- tetragonal MgNi₂Si₂ [No. 139], (100) slab, slab thickness = 5.7 Å: HSE06 hybrid DFT calculated band gap 0.00 eV
- LaRhNiGa2 [P4/nmm], (100) surface, 6.4 Å film: BEEF-vdW (remark: doubtful) electronic density of states near the Fermi level (within about 0.2 eV) 0.742 states/eV per atom
- Zr3Co4Ge2Si2 [Immm], neutral Si vacancy, 33-atom cell: r2SCAN meta-GGA electronic density of states near the Fermi level (within about 0.4 eV) 0.685 states/eV per atom
- Ti3Rh [Cmcm]: rev-vdW-DF2 electronic density of states near the Fermi level (within about 0.2 eV) 1.003 states/eV per atom
- Ti8ZnSb2 [C2/m], (100) surface, 13.5 Å film: r²SCAN+rVV10 calculated band gap 0.00 eV
- Zr₃TiS₈, neutral point defect V_Zr in a sheet, 36-atom simulation cell: r2SCAN meta-GGA electron affinity χ 5.45 eV
- tetragonal PuTe₂ [No. 129], neutral point defect V_Te (8-fold site), 24-atom simulation cell: HSE06 hybrid DFT electronic density of states near the Fermi level (within about 0.4 eV) 0.169 states/eV per atom, spin polarisation of the electronic states near the Fermi level 27.29 %, maximum local spin moment 4.893 μB
- rhombohedral CaSc₂MoO₆ [No. 146], neutral point defect Ca_Sc (site 1 of 2), vs. pure elements, 40 atoms/cell: DFT (PBEsol) ΔE_f 0.88 eV
- Cd4Zn2S5Se [P3m1], neutral Cd vacancy (site 4 of 4), 36-atom cell: r2SCAN meta-GGA (remark: doubtful: the moment doesn't fit the electron count, so bands are partly filled on this k-mesh) calculated widest gap in the density of states around E_F 1.229 eV, calculated energy of the lowest unoccupied state relative to the highest occupied state 0.000 eV
- B5N4P [I-4], (100) surface, 12.1 Å film: mBEEF electron affinity χ 4.53 eV
- monoclinic TiMoSeTe₃ [No. 12], 2D sheet, thickness 1 layer: r²SCAN+rVV10 (remark: doubtful) electron work function 5.25 eV
- orthorhombic MgCdO₂ [No. 59]: HISS calculated lowest direct band-gap energy E_dir 4.217 eV
- cubic LaOH [No. 216], (110) slab, slab thickness = 11.9 Å: r²SCAN+rVV10 E_surf 0.97 J/m^2
- YbIr [Pm-3m], (110) surface, 9.3 Å film: r2SCAN meta-GGA average distance from each atom to its closest neighbor 2.832 Å, slab thickness between the outermost nuclei 7.411 Å, shortest interatomic distance 2.769 Å
- tetragonal Pb₄GeTe₅ [No. 79], (110) slab, slab thickness = 21.3 Å: HSE06 hybrid DFT calculated lowest direct band-gap energy E_dir 1.403 eV
- LaAuO3 [P21/m]: r²SCAN+rVV10 harmonic mean of the directional hole effective masses 1.860 m0
- trigonal Al₂C [No. 164], (112̄0) slab, slab thickness = 4.6 Å: DFT-LDA electron work function 4.95 eV
- hexagonal Sc₃AlN₂ [No. 194], point defect C_N, 1 out of 16: vdW-DF2 electronic density of states near the Fermi level (within about 0.4 eV) 0.376 states/eV per atom
- tetragonal Zr₂AuZn [No. 123], (110) slab, slab thickness = 8.7 Å: HSE06 hybrid DFT electronic density of states near the Fermi level (within about 0.2 eV) 0.873 states/eV per atom
- monoclinic Mg₃Ga₂SnO₈ [No. 8], neutral point defect V_Ga (site 2 of 2), 28-atom simulation cell: r2SCAN meta-GGA net spin magnetization integrated over the cell 3 μB, maximum local spin moment 0.716 μB
- La3RuSn, (010) film, about 7 Å thick (on the ordered crystal's own axes), with Ce for the outermost La: DFT (PBEsol) magnetization M 0.12 Bohr magnetons per atom
- Ba4Ta2O9 [P63/m], Ge substituting for Ta, 1 in 4: SevenNet-l3i5 (machine-learned potential) energy of substitution 6.22 eV
- L21 Co₂FeSi, point defect Mg_Fe, 1 out of 8: DFT (PBEsol) energy of substitution -0.08 eV
- RbCaCl3 [R3c], neutral Rb-on-Ca antisite, 40-atom cell, from the pure elements: r²SCAN+D3(BJ) ΔE_f 5.53 eV